We ran r2SCAN meta-GGA on an O atom (bonded to 2 In and 1 Zn; to 2 In and 2 Zn without the defect; 3.13 Å from the defect) at an O vacancy holding one H (charge +1; as H on metal; the missing O was bonded to 3 In; nearest metals In at 1.7 Å, In at 2.0 Å, In at 3.3 Å, Zn at 3.5 Å and In at 3.6 Å) in amorphous In-Zn-O with In:Zn = 2:1 (remark: not checked against measurements; a learned potential made the glass; includes a lasting rearrangement of the glass; without the cell's charged background, about 0.2 eV higher per unit of positive charge; with the core hole its sign may differ) and found that its O 1s binding energy shift in the initial-state approximation, relative to the O mean in the pristine film is -0.29 eV and its initial-state contribution to the O 1s binding energy shift, referenced to the same atom with no defect present is -0.16 eV.

When an O atom (neighbours Ga at 1.85 Å (which has 4 O), Ga at 1.87 Å (3 O), Zn at 2.15 Å (5 O); 3.6 Å from the defect) at an O vacancy holding one H (charge 0; as H on metal; the missing O was bonded to 2 Ga and 1 Zn; nearest metals Ga at 1.8 Å, Ga at 1.9 Å, Zn at 3.3 Å, Ga at 3.3 Å and Ga at 3.3 Å) in amorphous Ga-Zn-O with Ga:Zn = 2:1 is calculated with HSE06 on r2SCAN geometries (remark: a learned potential made the glass; the structure isn't a minimum in HSE06; it may ionize in a larger cell; this form is never the stable one in HSE06), the s contribution to the local spin moment in the PAW sphere is 0.008 electrons and the α minus β p-electron population in the atom's PAW sphere is 0.063 electrons.

We ran RPBE//r2SCAN+rVV10 on the etch step (*Si)2SiI2 + I2(g) → (*Si)SiI3 + *SiI (I2 breaking the Si-Si back bond; once the site has reacted with 1 HI) on Si(111), with one H on each top Si atom (1.15 nm² cell) (remark: r2SCAN+rVV10 missed its lab check on barriers; a lower path may exist; other bonds change too; the saddle covers only part of the step) and found that its ΔE‡ relative to the adsorbed reactants is 2.16 eV, its E(TS) − E(separated reactants) is 2.19 eV, its backward barrier from a reaction intermediate is 0.31 eV and its effective activation energy Ea,eff (greatest rise from any state to any later state) is 2.19 eV.

We ran r2SCAN + one-dimensional multiphonon theory with HSE06 coupling on Ir_{Si} in zinc-blende SiGe (ordered-alloy cell, N↑ − N↓ equivalent to 0 μB with defect charge +1 and 1 μB with defect charge 0) (remark: from an extrapolated curve; other routes probably dominate; such values missed their lab check badly, and real capture can be far faster) and found that its direct multiphonon-emission cross section for valence-band hole capture at 300 K, q = 0 is 6.1e-18 cm².

We ran r2SCAN on HSE06 geometries on the V_{O}–Al_{Zr} center in monoclinic ZrO2 (charge +2, spin 1/2, on the O site with 3 Zr at a mean 2.09 Å, about C1 symmetry, nucleus: O with 1 Al at 1.85 Å and 2 Zr at 2.09 to 2.20 Å, 2.38 Å from the atom with the most spin) (remark: in a test radical the isotropic part was over 25% off the all-electron value) and found that its a_iso(¹⁷O) is -40.2 MHz and its anisotropic ¹⁷O hyperfine coupling constant b (A∥ = a + 2b) is -23.3 MHz.

When Cl migration by the interstitial mechanism in TaSi2 (P6222) (at the highest saddle for diffusion within the (001) plane, Cl next to 2 Si and 3 Ta, host Si displaced off the lattice sites) is calculated with r2SCAN meta-GGA (remark: rough, from a coarse k-mesh), the relaxation volume ΔV_rel is 28.4 Å³.

When the protolytic elimination of HBr from SiBr4 + PH3 to form PH2SiBr3 in the gas phase is calculated with PBE0-D3(BJ)//ωB97X-D3(BJ), the ΔH_rxn at 298 K is 47.6 kJ/mol.

When K on Sn's site next to interstitial H in alpha-SnO (P4/nmm) (charge 0, C1 but nearly Cs symmetry, local vibrational mode: the highest of 3, mainly a stretch of O-H) is calculated with r2SCAN meta-GGA (remark: the structure may be metastable in r2SCAN; the neighbours' giving way would lower it by roughly 1%), the ν_anh(0→1) of the uncoupled mode is 3128 cm^-1, the anharmonic first-overtone frequency is 5966 cm^-1, the anharmonic fundamental frequency with H replaced by D is 2333 cm^-1, the anharmonic H/D frequency ratio is 1.341 and the anharmonic frequency shift relative to the harmonic value is -7.6 %.

When W_{i} in tetragonal perovskite TiBaO3 is calculated with DD-RSH-CAM (remark: the perfect host is probably unstable at 0 K; a lower state may be missing; not converged with the cell's size; spin-orbit coupling matters here, and is left out; less sure for a partly filled d or f shell; the guest may have taken a host atom's site; this method missed its lab check), the (+2/0) charge transition level above the VBM is 3.76 eV and the (+2/0) charge transition level below the CBM is 0.56 eV.

When the V_{Ga}–Zr_{Ga} center in β-Ga2O3 (C2/m, #12) (4-fold O-coordinated Ga site (mean distance 1.84 Å) and 4-fold O-coordinated Ga site (mean distance 1.84 Å), total magnetic moment 2 μB for q = +2 and 1 μB for q = +1) is calculated with HSE06 hybrid DFT (remark: the same atoms are lower as another defect; one charge is never the lowest (negative U); the pair isn't bound at some charges; the carrier changes its orbital on the way; one vibration describes it poorly; the host also self-traps holes; such barriers missed their lab check, and real ones can be far lower), the hole capture barrier from Marcus theory (initial charge state +1) is 0.08 eV.

When an O atom (neighbours Zn at 1.97 Å (which has 4 O), In at 2.09 Å (4 O), In at 2.16 Å (6 O), Zn at 2.23 Å (4 O); 2.84 Å from the defect) at an O vacancy (charge 0; the missing O was bonded to 3 In; nearest metals In at 2.0 Å, In at 2.3 Å, In at 2.6 Å, Zn at 3.2 Å and Zn at 3.3 Å) in amorphous In-Zn oxide (In:Zn = 1:1) is calculated with HSE06 on r2SCAN geometries (remark: such values missed their lab check; a learned potential made the glass; it may ionize in a larger cell), the ¹⁷O C_Q is 3.19 MHz and the quadrupolar asymmetry is 0.67.

We ran transition-state theory on HSE06-D3(BJ)//r2SCAN+rVV10 on the reaction O-SiH2(NHtBu)* + H2O2 → O-SiH(NHtBu)(OH)* + H2O (oxidant's insertion; following O-H* + SiH2(NHtBu)2 → O-SiH2(NHtBu)* + tBuNH2; the grafted Si is bonded to one O of the surface) on α-cristobalite SiO2(101) with 4.9 single silanols per nm² (1.63 nm² cell) (remark: not checked against measurements) and found that its log10 of the number of barrier crossings per second per free site from the gas at 1 Torr and 100 °C is -10.7, its log10 of the number of barrier crossings per second per free site from the gas at 1 Torr and 200 °C is -8.3, its log10 of the number of barrier crossings per second per free site from the gas at 1 Torr and 300 °C is -6.6, its log10 of the number of barrier crossings per second per free site from the gas at 1 Torr and 400 °C is -5.4, its log10 of the rate constant (s⁻¹) for reaction from the adsorbed state at 100 °C is -9.0 and its log10 of the rate constant (s⁻¹) for reaction from the adsorbed state at 200 °C is -4.6.